[r²SCAN molecular dynamics] initially bare monoclinic HfO2(-111), then modified (O replaced by 2 Cl: 0.8 per nm²), recoil ejection of HfCl from the surface, kick along the outward normal to the group HfCl as a whole with ligands that it shared with its neighbours, which has 6 Hf-O and 1 Cl-Hf bonds to the surface and whose Hf lies 2.45 Å below the highest atom, 1.31 nm² cell at 0 K, one trajectory after a recoil of 19.76 eV, the departing fragment being the kicked atoms with any ligands that hung on them, less any that have broken away: magnetic moment within the departing fragment's atomic spheres (at 288.62 fs) = 0.00 μB
[r²SCAN molecular dynamics] rearranged form of amorphous Al2O3 with F, then modified (O replaced by 2 F: 5.4 per nm²), recoil ejection of AlF from the surface, one trajectory at a recoil energy of 13.33 eV, collective outward-normal kick to AlF including bridging ligands, 1 Al-O, 3 Al-F and 1 F-Al surface bonds, Al 2.14 Å below the highest atom, 1.11 nm² cell, 0 K, departing species defined as the kicked atoms and any ligands hanging on them, excluding any that split off (remark: a learned potential made the glass): magnetic moment within the departing fragment's atomic spheres (at 7.3 fs) = 0.00 μB, magnetic moment within the departing fragment's atomic spheres (at 14.97 fs) = 0.00 μB, magnetic moment within the departing fragment's atomic spheres (at 24.33 fs) = 0.00 μB, magnetic moment within the departing fragment's atomic spheres (at 35.51 fs) = 0.00 μB, magnetic moment within the departing fragment's atomic spheres (at 50.03 fs) = 0.00 μB, magnetic moment within the departing fragment's atomic spheres (at 70.38 fs) = 0.00 μB
[r²SCAN molecular dynamics] F-doped ML MoS₂, 8.6 nm⁻² of F on S sites, recoil ejection of MoF from the surface, one trajectory at a recoil energy of 10.65 eV, collective outward-normal kick to MoF including bridging ligands, 3 Mo-S, 2 Mo-F and 2 F-Mo surface bonds, Mo 1.90 Å below the highest atom, 1.40 nm² cell, 0 K, departing species defined as the kicked atoms and any ligands hanging on them, excluding any that split off: magnetic moment within the departing fragment's atomic spheres (at 14.28 fs) = 1.53 μB, magnetic moment within the departing fragment's atomic spheres (at 31.21 fs) = 2.80 μB, magnetic moment within the departing fragment's atomic spheres (at 50.66 fs) = 2.90 μB, magnetic moment within the departing fragment's atomic spheres (at 69.76 fs) = 3.26 μB, magnetic moment within the departing fragment's atomic spheres (at 89.37 fs) = 3.34 μB, magnetic moment within the departing fragment's atomic spheres (at 112.15 fs) = 3.32 μB